Q: What does PBE0-D3(BJ)/SMD//B3LYP-D4 give for the aqueous cleavage of the Si-N bond of Si(NH2)3-N(SiH3)2 (a cluster model of silicon nitride) by water (helped by H2PO4⁻) (3 further explicit waters, etchant at 1 mol/L, associative path) (remark: this method missed its lab check; in ωB97M-V/SMD it lies below a neighboring minimum, so is no barrier from that side)?
A: The Gibbs free energy of the second transition state (H transfer) relative to the separated reactants at 25 °C is 2.0 kJ/mol.

Q: What does LC-ωPBE-D3(BJ)/SMD//B3LYP-D4 give for the aqueous cleavage of the Ge-O bond of GeCl(OH)2-OGeH3 (a cluster model of GeO2) by HF with H3O⁺ (3 further explicit waters, etchant at 1 mol/L, its parts already together, associative path) (remark: this method missed its lab check; in ωB97M-V/SMD it lies below a neighboring minimum, so is no barrier from that side)?
A: The Gibbs free energy of the second transition state (H transfer) relative to the separated reactants at 25 °C is 21.1 kJ/mol.